Q: What does PBEsol give for CrMoW (11-20) (P3m1) (d_slab = 6.5 Å) (remark: doubtful)?
A: The density of states within about 0.2 eV of the Fermi level is 1.019 states/eV per atom.

Q: What does MVS give for an atomically thin sheet of MoS3SeTa (Cm) (3 layers thick)?
A: The density of states within about 0.2 eV of the Fermi level is 0.452 states/eV per atom.